self-trapped-hole peroxide state (q = +2) in a-In-Ga-Zn-O with In:Ga:Zn = 2:1:2, within a few Å of a VBM O site, initial bond lengths: O–Zn 1.98 Å, O–In 2.13 and 2.14 Å; r2SCAN (remark: a learned potential made the glass; not checked against measurements, and a related check on crystals missed; one site in one model); transition level below conduction band (+2/0): 0.90 eV; transition level above valence band (+2/0): 0.40 eV
Sr-substituted SrHfO3 perovskite (1 Sr replacing Hf, 1 O vacancy, 8-f.u. cell), stress-free P1 structure, lowest-energy arrangement identified; PBEsol (remark: not checked against measurements); lowest zone-center optical phonon (39-atom cell, no LO-TO splitting): 50 cm-1; highest zone-center optical phonon (39-atom cell, no LO-TO splitting): 796 cm-1
an adlayer of atomic F on Si-terminated NbSi2(10-12), 1.53 nm² cell; rev-vdW-DF2 (remark: the surface itself rearranges; may be far too high, as forms that rebuild the surface were set aside); work function (16.3 per nm²): 6.32 eV; mean Bader charge per adsorbate (16.3 per nm²): -0.84 e; work function (17.6 per nm²): 6.42 eV; mean Bader charge per adsorbate (17.6 per nm²): -0.84 e; work function (19.6 per nm²): 6.35 eV; mean Bader charge per adsorbate (19.6 per nm²): -0.84 e
pristine Cu(111) compared to a-SiO2 with a surface OH density of 4.1 per nm², initial uptake of Hf(NO3)4 after the inhibitor acetic acid (100 Pa; a full layer wherever it stays), precursor pressure of 10 Pa; transition-state theory on r²SCAN+rVV10 (no better than guessing on published processes) (remark: this method missed its lab check on sticking probabilities; first steps on ideal surfaces, not a film's selectivity; one patch of a glass that a learned potential made; the slab has a lower form; this approach missed its lab check on selectivity; uptake on Cu(111) is rough); log10 of the uptake rate on Cu(111) over that on SiO2 (250 °C): 2.2
wz-AlN:Ca,Ta with 25% Ca and 12.5% Ta as percentages of all cation sites, zero stress, single Al30Ca12Ta6N48 SQS, monodomain state; r²SCAN+rVV10 (remark: not checked against measurements); piezoelectric constant e33: 2.19 C/m²; piezoelectric constant e31: -0.42 C/m²; piezoelectric constant e15: -0.30 C/m²; piezoelectric constant e31,f of a clamped film: -1.92 C/m²
H2O2 adsorbed on a freestanding MoS2 monolayer with one S vacancy per 16 top-layer S sites, coverage 0.72 per nm², reacted: split into O (on Mo) and OH2 (unbound), 1 O-O and 1 O-H bonds opened and 1 O-H bond formed; RPBE-D3//r²SCAN+rVV10 (remark: not checked against measurements; other products may be lower); reactive adsorption energy from the gas (negative if exothermic): -5.19 eV
In-Ga-Zn oxide (amorphous, 4:1:1 metal atomic ratio), Ga atom (bonded to 4 O; to 5 O without the defect; 2.95 Å from the defect) at an O vacancy holding one H (charge -1; as H on metal; the missing O was bonded to 1 In and 2 Ga; nearest metals Zn at 1.7 Å, In at 1.8 Å, In at 2.3 Å, In at 2.4 Å and Ga at 3.5 Å); r2SCAN (remark: such values missed their lab check; a learned potential made the glass; metals trap two of the electrons, and in HSE06 such forms are almost never as stable as charge +1); quadrupole coupling C_Q of ⁷¹Ga: 22.5 MHz; field-gradient asymmetry η: 0.59
MgO(100) slab with 8.5 HBr per nm² adsorbed on its originally bare surface, A = 1.41 nm² per surface cell; r²SCAN+rVV10 (remark: a rebuilt layer, which a real surface needn't reach; from a provisional projection); mean ICOHP of the intact back bonds to Mg before the modification (surface O bonded to 1 H of the added atoms): -1.46 eV; mean ICOHP of the intact back bonds to Mg after the modification (surface O bonded to 1 H of the added atoms): -1.20 eV